First-principles data

Crystal & Space group & System & Theory & Total magnetic moment per atom [μB/atom] \\
\hline
UCo2Ge2 & I4/mmm & +2.4% biaxial strain in the (001) plane & HSE & 1.24 \\
Co3Pt & Imm2 & - & MS-B86bl & 1.45 \\
NiFe2 & P-3m1 & - & WC & 1.95 \\
CsCrTeO6 & P312 & at 5 GPa & HSE & 0.11 \\